First-principles data

CoNi (R3̄m) | r2SCAN | V/N: 11 Å³ per atom